With r2SCAN on HSE06 geometries, we obtain for N on O's site next to Sr on Hf's site in HfZrO4 in Pc (polar orthorhombic phase, Hf and Zr in alternate (001) planes, charge +2, spin 1/2, on the O site with 2 Hf and 1 Zr at a mean 2.11 Å, about C1 symmetry, nucleus: Hf with 7 O at 2.01 to 2.35 Å and 1 N at 2.65 Å, 2.65 Å from the atom with the most spin) a net unpaired spin inside the atomic Voronoi polyhedron of 0.001 electrons. With HISS, we obtain for a regular C-C bond with an added F atom near the SiO2/polar-face 4H-SiC interface (model 4) (1.1 Å into the 4H-SiC from its (0001) silicon-face interface with SiO2 (interface 1)) (remark: one site in one model; the passivant doesn't stay bonded at the defect; its depth differs with its charge; not checked against measurements) a ΔE_rxn of passivation by atom exchange with molecular F2 (< 0 if exothermic, mid-gap Fermi level in 4H-SiC) of -1.56 eV and an energy of passivation by HF with release of 1/2 H2 (exothermic if negative), Fermi level at mid-gap of 4H-SiC of 1.48 eV. Calculations on Co_i in amorphous GeSe (charge state q = +2, lowest-energy site per supercell, averaged over supercells) with r2SCAN (remark: this method missed its lab check; a learned potential made the glass) yield a nearest-neighbor distance of Co of 2.29 Å. Calculations on a Ga atom (bonded to 4 O; 2.80 Å from the defect) at an O vacancy holding two H (charge 0; as two H on metals; the missing O was bonded to 1 Ga and 3 Zn; nearest metals Ga at 1.6 Å, Zn at 2.1 Å, Zn at 2.2 Å, Zn at 3.0 Å and Zn at 3.5 Å) in amorphous GaZnO_x (Ga/Zn = 1/5) with LAK on r2SCAN geometries (remark: such values missed their lab check; a learned potential made the glass; includes a lasting rearrangement of the glass) yield a NQCC C_Q for Ga-71 of -18.1 MHz. Calculations on a bilayer of HfSSe (S-Hf-Se from the bottom) sliding from AbC AcB to AbC BaC stacking (sites lettered from the bottom, anions in capitals) with optB86b-vdW (remark: not checked against measurements) yield a lattice const. (fixed to the 1L value) of 3.669 Å, a Δ(V_vac,top − V_vac,bottom) of -107.3 mV and a switchable 2D polarization (half the absolute change in out-of-plane dipole moment per unit area) of 0.475 pC/m. Calculations on adsorbed Pt atom (Pt_ad) on free-standing monolayer 1T-PtS2 with r2SCAN+rVV10 (remark: not checked against measurements) yield a formation energy of the neutral defect relative to bulk fcc Pt of 2.56 eV, a formation energy in charge state 0 with the chemical potentials at the Pt-rich limit of 2.56 eV and a formation energy in charge state 0 with the chemical potentials at the S-rich limit of 3.66 eV. With r2SCAN+rVV10, we obtain for the etch step (*O)3SiF + PF5(g) → (*O)2SiF2 + *OPF4 (PF5 breaking the Si-O back bond) on SiO2 (amorphous, OH surface density 4.1/nm²) (site: Si, initial bonds: F 1.58 Å, O 1.60 Å, O 1.61 Å, O 1.63 Å, bond broken: 1.60 Å, cell area: 1.45 nm²) (remark: one patch of a glass that a learned potential made; one site of one small amorphous model; the reference surface relaxed to a lower form; the surface is metastable, as it has a lower form; so low a frequency is only rough) a ν_imag(TS) (lower bound) of 47 cm⁻¹. Calculations on the reaction Ni(CH2CHCH2)(Cp)* → Ni(CH2CHCH)(Cp)* + H* on Ni/Si-terminated NiSi(111) precovered with 7.8 Ni per nm² (surface cell area 1.16 nm²) with harmonic transition-state theory on r2SCAN+rVV10//rev-vdW-DF2 (remark: the same calculation in rev-vdW-DF2 missed its lab check on clean surfaces' barriers; an adsorbed state may be short-lived; the barrier may be far too high, as the path may not begin at the reactant's lowest pose; may be too fast, as any rise to the separated fragments isn't counted) yield a log10(kf/s⁻¹) at 200 °C of 2.0, a log10(kf/s⁻¹) at 300 °C of 3.9 and a log10(kf/s⁻¹) at 400 °C of 5.3. Calculations on γ-InSe in space group R3m with Br on 2% of its Se sites, N(Br) = 3.4×10²⁰ cm⁻³ (bulk layered host, neutral dopant superlattice, site next to 3 In on the +z side of its layer, pristine r2SCAN+rVV10 lattice constants, dopant site symmetry 3m, without spin-orbit coupling) with r2SCAN on r2SCAN+rVV10 geometries (remark: not checked against measurements; another form is close in energy, and other methods may prefer it) yield a host-core-aligned shift of the valence band maximum (VBM) with doping of -0.033 eV, a Bloch character retained by the valence band edge of 98 %, a Br character of the VBM of 0.4 %, a CBM shift upon doping, with host-core alignment of -0.045 eV, a retained spectral weight at the conduction band minimum (CBM) of 99 % and a projection of the CBM state onto Br of 0.9 %. With TASK, we obtain for a Ga vacancy near the interface of Al2O3 on Ga-terminated GaAs(001) (6.1 Å into the GaAs from interface 1, the upper cation-terminated (001) face of GaAs against Al2O3, at a site bonded to 4 As) (remark: one site in one model; the defect moves or rebonds away from this site; not converged with the cell's size; a broken-symmetry spin state; the same calculation in HSE06 missed its lab check) an effective correlation energy U for defect charge q = 0 of -0.98 eV and an effective correlation energy U for defect charge q = -1 of 0.45 eV. Calculations on an O atom (bonded to 2 Ga and 2 Zn at 1.87 to 2.28 Å) in amorphous GaZnO_x (Ga/Zn = 1/2) (quenched sample no. 6, free of defects) with HSE06 on r2SCAN geometries (remark: such values missed their lab check; a learned potential made the glass) yield a ¹⁷O NMR quadrupolar coupling parameter C_Q of -4.79 MHz. With r2SCAN, we obtain for the Hf–Si complex (Hf_{Al}–Si_{Al}) in corundum (aluminum oxide) (lowest-energy structure taken separately for each charge) (remark: not checked against measurements) an ε(2-/0) − Ev of 6.62 eV, a pressure derivative of the (0/-2) level position above the valence-band maximum of 30 meV/GPa and a linear pressure coefficient of E_CBM − ε(0/-2) of 19 meV/GPa. With harmonic transition-state theory on RPBE//rev-vdW-DF2, we obtain for the elementary step Ru(C2H5)Cp(CO)2* → Ru(C2H4)Cp(CO)2* + H* on the Ru(10-15) surface precovered with 8.9 NH species per nm² (surface cell area 1.69 nm²) (remark: may be too fast, as any rise to the separated fragments isn't counted) a base-10 logarithm of the reaction probability per incident gas molecule at 300 °C, if not blocked by the layer of -26.8. With r2SCAN, we obtain for an O atom (bonded to 1 Ga and 3 Zn; 3.24 Å from the defect) at an O vacancy (charge 0; the missing O was bonded to 4 Zn; nearest metals Zn at 1.6 Å, Zn at 1.7 Å, Zn at 1.8 Å, Zn at 1.8 Å and Ga at 3.5 Å) in amorphous In-Ga-Zn oxide (In:Ga:Zn = 1:1:4) (remark: not checked against measurements; a learned potential made the glass; with the core hole its sign may differ) an O 1s binding energy shift without final-state effects, relative to the O average in the defect-free film of -0.01 eV and an O 1s binding energy shift without final-state effects, relative to the same atom in the absence of the defect of -0.01 eV. With r2SCAN ΔSCF on r2SCAN+rVV10 geometries, we obtain for a Cl atom (in Cl3Ti; bonded to Ti, and to Al of the surface; Cl-Ti 2.49 Å, Cl-surface Al 2.27 Å) of the adsorbed product of the step TiCl4 → TiCl3* + Cl* on clean AlN(10-10) (at a coverage of 1.08/nm²) (remark: its lab check passed, but had no case like this; the product may have lower forms) a Cl 2p3/2 BE (vs. E_vac of the adsorbate-free surface, one-point calibration to experiment) of 204.93 eV. Calculations on a Zn atom (bonded to 4 O; 3.28 Å from the defect) at interstitial H (charge -1; as H on metal; nearest metals Ga at 1.6 Å, Zn at 2.1 Å, Ga at 2.3 Å, Ga at 2.9 Å and Ga at 3.1 Å) in amorphous Ga-Zn oxide (Ga:Zn = 2:1) with HSE06 on r2SCAN geometries (remark: such values missed their lab check; a learned potential made the glass; usually not the lowest form at this charge; includes a lasting rearrangement of the glass) yield a ⁶⁷Zn quadrupolar coupling constant C_Q of 30.0 MHz. With r2SCAN on r2SCAN+rVV10 geometries, we obtain for the reaction Si-CH3 + CH3OH → Si-OCH3 + CH4 of one molecule with one Si-CH3 bond in hydrogenated amorphous silicon carbide (SiC:H) with 42% H (modelled as Si40C44H60) (at one 1.87 Å bond picked for a low transition state, with the attacked Si bonded to 1 H and 3 C, and the leaving C to 3 H and 1 Si at angles of 107°, 112° and 114° to the bond) (remark: the same calculation in r2SCAN+rVV10 missed its lab check on reaction energies; the glass is a bond-switching model) an overall reaction energy from the separated molecule and glass to the reacted glass and gaseous by-product (negative if exothermic) of -1.13 eV. Calculations on gaseous W(CO)4(PH3) (name: tetracarbonyl(phosphine)tungsten) with binary-encounter-Bethe (BEB) theory on G0W0 levels//ωB97X-D3(BJ) (remark: not checked against measurements) yield an electron-impact total ionization cross section (TICS) at 8 eV of 0.175 Å², an electron-impact total ionization cross section (TICS) at 10 eV of 1.43 Å², an electron-impact total ionization cross section (TICS) at 12 eV of 2.60 Å², an electron-impact total ionization cross section (TICS) at 15 eV of 4.48 Å², an electron-impact total ionization cross section (TICS) at 20 eV of 9.38 Å² and an electron-impact total ionization cross section (TICS) at 30 eV of 16.5 Å². Calculations on a Ga atom (bonded to 4 O; 3.99 Å from the defect) at an O vacancy holding one H (charge +1; as H on metal; the missing O was bonded to 3 In and 1 Ga; nearest metals Ga at 1.9 Å, In at 2.3 Å, In at 2.6 Å, In at 2.7 Å and Ga at 3.6 Å) in amorphous In-Ga oxide (In:Ga = 1:1) with r2SCAN (remark: not checked against measurements; a learned potential made the glass; without the cell's charged background, about 0.2 eV higher per unit of positive charge; with the core hole its sign may differ) yield a Ga 1s binding energy shift without final-state effects, relative to the Ga average in the defect-free film of 0.45 eV and a Ga 1s binding energy shift without final-state effects, relative to the same atom in the absence of the defect of 0.12 eV. With r2SCAN, we obtain for a Ga atom (bonded to 5 O; 3.22 Å from the defect) at an O vacancy (charge +2; the missing O was bonded to 3 Ga; nearest metals Ga at 1.7 Å, Ga at 2.4 Å, Ga at 2.7 Å, Ga at 2.9 Å and Ga at 3.2 Å) in amorphous Ga-Zn oxide (Ga:Zn = 5:1) (remark: such values missed their lab check; a learned potential made the glass) a NQCC C_Q for Ga-71 of 15.4 MHz and an asymmetry ηQ of the quadrupole coupling tensor of 0.85. Calculations on the reaction 3 WO2Cl2(g) + 2 CH3CH2I(g) → W(s) + 2 WOCl3(g) + 4 CO(g) + 4 H2(g) + 2 HI(g) with r2SCAN+rVV10//rev-vdW-DF2 (remark: this method missed its lab check, putting depositions too far uphill) yield a ΔEel for the reaction of 10.79 eV, a reaction Gibbs energy at 200 °C with all gaseous species at partial pressures of 1 bar of 4.94 eV, a reaction Gibbs energy at 300 °C with all gaseous species at partial pressures of 1 bar of 3.97 eV and a reaction Gibbs energy at 400 °C with all gaseous species at partial pressures of 1 bar of 2.98 eV. Calculations on a pair of substitutional titanium (replacing aluminum) and interstitial oxygen atoms in cubic RuAl (ruthenium aluminide) in Pm-3m, no. 221 (isostructural with CsCl, 108 atomic sites per supercell) with PBEsol on rescaled r2SCAN geometries (remark: not checked against measurements; only an order of magnitude, with no vibrational entropy) yield a base-10 logarithm of the mass-action constant for pair formation at 100 °C (dilute solution, concentrations per host atom) of 5.0 and a base-10 logarithm of the mass-action constant for pair formation at 400 °C (dilute solution, concentrations per host atom) of 3.0. With r2SCAN+rVV10, we obtain for a single Ag adatom on Cu(110) with both in-plane lattice constants reduced by 3% an adatom–Cu bond length (shortest) at the most stable site of 2.60 Å, a vertical distance above the outermost atom of the clean surface, at the minimum-energy site of 1.46 Å, a q_Bader at the most stable adsorption site of -0.07 e and a Hirshfeld spin moment (absolute value) of the adsorbed atom at its global-minimum adsorption site of 0.00 Bohr magnetons. Calculations on SiH3Cl adsorbed on Si-terminated CoSi2(111) precovered with 9.9 Cl per nm² (1.12 nm² cell) with optB88-vdW//rev-vdW-DF2 (remark: the same calculation in rev-vdW-DF2 missed its lab check on clean surfaces; the surface itself rearranges; the layer has a lower arrangement that the search missed; may include a further rebuilding of the surface) yield an energy of adsorption (negative = exothermic) of -0.35 eV and an adsorption energy penalty vs. the clean surface (positive = weaker binding) of 0.01 eV. With transition-state theory on r2SCAN+rVV10, we obtain for the etch step (*Ge)2(*GeH)Ge(SH) + H2O(g) + H2O(g) → (*Ge)2Ge(OH)(SH) + *GeH2 + H2O(g) (H2O breaking the Ge-Ge dimer bond, with a second H2O as the proton's relay) on one-SH-one-H-per-dimer Ge(100)-(2×1) with all SH on the same side of the row (one Ge atom whose starting neighbours are S at 2.26, Ge at 2.45, Ge at 2.46 and Ge at 2.50 Å, A = 1.28 nm²) (remark: this method missed its lab check on barriers) a log10 of the first-order rate constant in s⁻¹ for reaction of the adsorbed reactant at 25 °C of -12.0, a log10 of the first-order rate constant in s⁻¹ for reaction of the adsorbed reactant at 250 °C of -1.8 and a log10 of the first-order rate constant in s⁻¹ for reaction of the adsorbed reactant at 600 °C of 3.6. Calculations on the In–Ta complex (In_{Hf}–Ta_{Hf}) in monoclinic hafnia (defect charge of 0) with r2SCAN yield a net atomic charge from Bader analysis for one Hf atom 4.5 Å from the center of the defect of 2.65 e. With r2SCAN+rVV10 on r2SCAN geometries, we obtain for Ga_i in amorphous HfO2 (EF at midgap) (remark: not checked against measurements; a learned potential made the glass) a most stable charge state of 3 e. Calculations on [Sc(H2PO4)(H2O)5]²⁺(aq) ⇌ [Sc(HPO4)(H2O)5]⁺(aq) + H⁺(aq) (ligand, in any protonation state: phosphate) with ωB97M-V/C-PCM//B3LYP-D4 with no outer waters and a literature proton hydration energy (remark: the same calculation in ωB97M-V/SMD missed its lab check) yield a dissociation constant (pKa, 25 °C) of -2.8. Calculations on an O atom (bonded to 3 In and 1 Zn; 3.25 Å from the defect) at an O vacancy (charge 0; the missing O was bonded to 4 Zn; nearest metals Zn at 1.6 Å, Zn at 1.6 Å, Zn at 1.7 Å, Zn at 2.1 Å and Ga at 3.5 Å) in a-InGaZnO (In:Ga:Zn = 5:1:6) with HSE06 on r2SCAN geometries (remark: such values missed their lab check; a learned potential made the glass) yield a ¹⁷O NMR quadrupolar coupling parameter C_Q of 1.72 MHz. With DD-PBE0 on HSE06 geometries, we obtain for the Al–vacancy complex (Al_{Zr}–v_{O}) in monoclinic zirconium dioxide (charge +2, spin 1/2, on the O site with 3 Zr at a mean 2.09 Å, about C1 symmetry, nucleus: Zr with 7 O at 2.04 to 2.30 Å, 4.35 Å from the atom with the most spin) (remark: the isotropic part is numerically unsure by about 3 MHz; the isotropic part lacks core polarization) a ⁹¹Zr Fermi contact term A_iso of -5.79 MHz. Calculations on a Pd-on-Al substitution in hexagonal V2AlC (vanadium aluminum carbide) in P63/mmc, no. 194 with PBEsol on r2SCAN geometries (remark: not checked against measurements) yield a Pd impurity formation energy, referenced to bulk Pd and bulk Al of 0.14 eV. With r2SCAN+rVV10, we obtain for the etch step SF6(g) → 2 F (each on 1 Ti) + SF4 (on 1 Ti), where the SF4 is held only through its F, with no bond from its S to the surface (SF6 breaking its S-F bond) on bare TiC(100) (1.21 nm² cell) (remark: not checked against measurements) an adsorption energy before reaction (negative if bound) of -0.30 eV and a reaction energy ΔEr from the isolated reactants to the product of -2.80 eV.